According to DFT-r2SCAN, Ru7 Ti1 (space group Cmm2, no. 35) has a DOS near EF (about ±0.2 eV) of 0.853 states/eV per atom.
At the optB88-vdW level, Br4 Cs1 In1 Rb2 (space group P2/m, no. 10) (remark: doubtful) shows a harmonic average of the effective mass of holes over crystal directions of 2.199 m_e.
At the DFT-PBEsol level, Mg6 S5 Te1 (space group Pm, no. 6) shows a volume of 24.1 A^3/atom.
According to PBEsol0+SOC, Ba4 Cl1 I4 Sb1 (space group Immm, no. 71) has a volume of 44.2 A^3/atom.
At the r²SCAN+rVV10 level, As2 Ga1 In5 P4 (space group P3m1, no. 156) shows a harmonic average of the effective mass of holes over crystal directions of 0.136 m_e.
According to DFT-r2SCAN, In1 Ni4 Sb1 (space group C2/m, no. 12) (on the lattice of Ni4AgSb) has a softest optical mode frequency at q = 0 (negative if unstable) of 51.31 cm⁻¹.
According to PET-OMat-S (machine-learned potential), Be1 S2 Se1 Zn2 (space group P3m1, no. 156) has a highest zone-center phonon frequency of the computed cell of 525.3 cm⁻¹.
At the M06-SX level, Al1 Sc1 Zr2 (space group I4̄m2, no. 119) shows a computed energy gap of 0.00 eV.